Benchmark for BeAl2O4 (Pnma)

Lattice thermal conductivity at 300 K. Measurements give 0.23 W/(cm K), or 23 W/(m K) (thermal conductivity, alexandrite, 300 K). Calculations give 26.12 W/(m K) with Boltzmann equation in PET-MAD, on a structure that the potential relaxed and DFT didn't, by the Boltzmann equation in a learned potential.